DFT results

compound  symmetry  system  theory  remark  result
In₄GaAl₃Sb₈  P1, triclinic  neutral vacant Sb site (site 5 of 8), cell size N_atoms = 32  vdW-DF  -  computed E_LUMO − E_HOMO 0.000 eV
LuZnSn₂ (1 0 0) surface  P4/nmm, tetragonal  8.5 Å thick film  hybrid DFT (HSE06)  -  workfunction 4.0 eV
La₂CoSi  R3m, rhombohedral  -  DFT-PBEsol  -  heat of formation -0.5 eV per atom
TiCu₂  Cmcm, orthorhombic  -  r2SCAN+D3(BJ)-ATM  -  N(E) within ~0.4 eV of EF 0.535 states/eV per atom
Nb₂Ta₂VAl  C2/m, monoclinic  -  mBEEF  -  heat of formation 0.0 eV per atom
CaNiSi₂ (0 0 1) surface  Cmcm, orthorhombic  3.9 Å thick film  hybrid DFT (HSE06)  doubtful: it includes the strain energy of another functional's geometry  surface energy γ 1.3 J/m^2
TaNi₃  Pm-3n, cubic  neutral Ta on the Ni site, cell size N_atoms = 32  hybrid DFT (HSE06)  -  N(E) within ~0.4 eV of EF 0.361 states/eV per atom
Mg₄ZrTiO₈  P-1, triclinic  -  MACE-MPA-0 (machine-learned potential)  -  isotropic shear modulus μ (Hill approximation) 61.74 GPa; modulus of elasticity (Hill average) 160.3 GPa; highest phonon frequency at q = 0 for the cell used in the calculation 687.5 cm^-1; enthalpy of mixing ΔH_mix from the C2/m end members Mg₂ZrO₄ and Mg₂TiO₄ 9.139 meV atom⁻¹; νH 0.298; polycrystalline longitudinal sound velocity 7.963 km s⁻¹
Cr₂CoGe  F-43m, cubic  Al on the Ge site, 1 out of 8  PBEsol+DMFT  -  largest screened d-shell local moment in the paramagnetic phase 1.071 μ_B; largest instantaneous d-electron local moment 2.173 μ_B
ordered Hf₀.₆Zr₀.₄C  I4/mmm, tetragonal  -  DFT-PBEsol  -  compression modulus 244 GPa
Ag₄Zn₄Al₃GaTe₁₂  P1, triclinic  -  hybrid DFT (HSE06)  -  average electron effective mass 0.14 m₀
Mg4IrRh3  R-3m  -  MS0  -  N(E) within ~0.4 eV of EF 0.676 states/eV per atom
Sr₃PdSn₃Bi₂ (10-10) surface  P-62m, hexagonal  14.1 Å thick film  DFT-PBEsol  -  surface energy γ 0.5 J/m^2
Pb3CdTe4  R-3m  neutral Cd-on-Te antisite (next to 3 Cd and 3 Pb), 32-atom cell, from the pure elements  SOGGA  doubtful: it includes the strain energy of another functional's geometry  defect formation energy 1.8 eV
Co₅Ni₄Cu₂Ag  Cm, monoclinic  -  DFT-PBEsol  -  heat of formation 0.1 eV per atom
LaPd₂F₈  C2/m, monoclinic  Ni on the Pd site, 1 out of 6  r2SCAN+rVV10  doubtful: the cells may be in different spin or electronic states, so their differences needn't come from the stated change  N(E) within ~0.4 eV of EF 0.201 states/eV per atom